When the band of the umbrella of CH3 bonded to O (3 modes per cell) at the reacting site after the step O-H* + Hf(OMe)4 → O-Hf(OMe)3* + MeOH on hydroxylated α-cristobalite SiO<sub>2</sub>(101) (single silanols, 4.9 OH/nm²) (1.6 nm² cell) is calculated with rev-vdW-DF2 (remark: not checked against measurements; the product may have lower forms), the infrared intensity per cell for polarization perpendicular to the surface is 1.2 km/mol.
When the band of the Ge-H stretch of GeH bonded to B, Ge and two Si (one mode per cell) at the reacting site after the step BH3(g) → BH2* + H* (at the two atoms of one dimer (bare Ge and bare Ge)) on clean Si(001)-2×1 (2.4 nm² cell) is calculated with r2SCAN+rVV10 (remark: not checked against measurements; this method's intensities are noisy on Si and Ge, and weak ones by twofold or more; the product may have lower forms), the infrared intensity per cell for polarization perpendicular to the surface is 10 km/mol.